Computed values

Na4In4AsP3 in P1, no. 1 by r²SCAN (remark: doubtful) → conduction-band effective mass 0.30 mₑ
CdHg2SeTe2 in I-4m2, no. 119, Bi_Te, 1 in 10 by BLYP (remark: doubtful) → net magnetic moment of the simulation cell (spin only) 0.001 Bohr magnetons, maximum local spin moment 0.000 Bohr magnetons
(11-20)-oriented corundum-type In2O3 surface, 11.0 Å film by PBEsol+D3 → electron affinity χ 5.84 eV; vs observed: In2O3 (Ia-3): electron affinity = 4.5 eV
(001)-oriented TiPd2 surface in I4/mmm, no. 139, 8.6 Å film by HSE06 → density of states within about 0.2 eV of the Fermi energy 0.638 states/eV per atom
Pd9Au2Ag in P4/mmm, no. 123 by r²SCAN-L → density of states within about 0.4 eV of the Fermi energy 1.208 states/eV per atom
Hf2RuGe2 in P4/mbm, (100) surface, 6.4 Å film by PBEsol → density of states within about 0.2 eV of the Fermi energy 0.640 states/eV per atom
(11-20)-oriented BaRhCu2 surface in R3m, no. 160, 8.6 Å film by HSEsol+SOC → computed band gap 0.00 eV
PtNi3 in R-3m, (11-20) surface, 3.9 Å film by MEAM (force field) → surface energy γ 1.88 J/m²